DFT results

monoclinic ordered In<sub>0.5</sub>Ga<sub>0.25</sub>Al<sub>0.25</sub>Te(100) surface (C2), 10.5 Å film
functional: PBEsol
remark: doubtful: the cells may differ in a second way, such as a distortion that only some of them made, so their differences needn't come from the stated change
ionization potential: 5.08 eV